DFT results

Calculations on a Pd-for-Al substitution ($\mathrm{Pd_{Al}}$) in AlN (total spin moment of 1 μB in the -2 charge state and 0 μB in the -3 charge state) with hybrid DFT (HSE06) (remark: the carrier changes its orbital on the way; such barriers missed their lab check, and real ones can be far lower) yield an electron capture barrier E$_{b}$ (classical, CCD, initial charge state q = -2) of 0.04 eV and a Marcus barrier for electron capture in charge state -2 of 0.04 eV. Calculations on the Mg-vacancy pair ($\mathrm{Mg_{Ga}}$–$\mathrm{V_{Ga}}$) in GaN (total spin moment of 3 μB in the -1 charge state and 2 μB in the -2 charge state) with hybrid DFT (HSE06) (remark: the spin is unsure; the pair isn't bound at some charges; from an extrapolated curve; such barriers missed their lab check, and real ones can be far lower) yield an electron capture barrier E$_{b}$ (classical, CCD, initial charge state q = -1) of 0.56 eV. With HISS, we obtain for a Tc-for-Ti substitution ($\mathrm{Tc_{Ti}}$) in rutile O$_{2}$Ti (P4$_{2}$/mnm) (total spin moment of 2 μB in the -1 charge state and 3 μB in the -2 charge state) (remark: a lower electronic state was found; depends on the cell's size; from an extrapolated curve; such barriers missed their lab check, and real ones can be far lower) an electron capture barrier E$_{b}$ (classical, CCD, initial charge state q = -1) of 0.02 eV and a Marcus barrier for electron capture in charge state -1 of 0.02 eV. With HISS, we obtain for Mg on In's site in bixbyite In2O3 (Ia-3) (on the In site with 6 O neighbours at a mean 2.19 Å, net spin 1 μB at charge 0 and 0 μB at charge -1, in a metastable form at charge -1) (remark: the same atoms are lower as another defect; the carrier changes its orbital on the way; the host also self-traps holes; from an extrapolated curve; such barriers missed their lab check, and real ones can be far lower) a classical barrier for hole capture at charge state -1 (configuration-coordinate diagram) of 0.00 eV. Calculations on the Al-Al pair ($\mathrm{Al_{Si}}$–$\mathrm{Al_{Si}}$) in Si (total spin moment of 0 μB in the 0 charge state and 1 μB in the -1 charge state) with hybrid DFT (HSE06) (remark: from an extrapolated curve; such barriers missed their lab check, and real ones can be far lower) yield an electron capture barrier E$_{b}$ (classical, CCD, initial charge state q = 0) of 0.07 eV and a classical barrier for hole capture at charge state -1 (configuration-coordinate diagram) of 0.17 eV. With hybrid DFT (HSE06), we obtain for the N-N pair ($\mathrm{N_{O}}$–$\mathrm{N_{O}}$) in monoclinic HfO$_{2}$ (P2$_{1}$/c) (at O sites with 3 Hf neighbors (average 2.08 Å) and 3 Hf neighbors (average 2.08 Å), spin moment 2 μB in the +2 charge state and 1 μB in the +1 charge state) (remark: the spin is unsure; such barriers missed their lab check, and real ones can be far lower) an electron capture barrier E$_{b}$ (classical, CCD, initial charge state q = +2) of 0.95 eV and a Marcus barrier for electron capture in charge state +2 of 0.74 eV. Calculations on Sb on Hf's site in HfZrO4 (Pc) (net spin 1 μB at charge 0 and 0 μB at charge -1) with hybrid DFT (HSE06) (remark: one charge is never the lowest (negative U); such barriers missed their lab check, and real ones can be far lower) yield an electron capture barrier E$_{b}$ (classical, CCD, initial charge state q = 0) of 0.55 eV and a Marcus barrier for electron capture in charge state 0 of 0.52 eV. With DD-r²SCAN, we obtain for the F-vacancy pair ($\mathrm{F_{O}}$–$\mathrm{V_{Ga}}$) in monoclinic Ga$_{2}$O$_{3}$ (with the Ga site 4-coordinated by O (⟨d⟩ = 1.84 Å) and the O site 3-coordinated by Ga (⟨d⟩ = 1.91 Å), net spin moment 3 μ_B at q = +1, 2 μ_B at q = 0, q = +1 metastable) (remark: the host also self-traps holes; from an extrapolated curve; such barriers missed their lab check, and real ones can be far lower) a classical barrier for hole capture at charge state 0 (configuration-coordinate diagram) of 0.00 eV.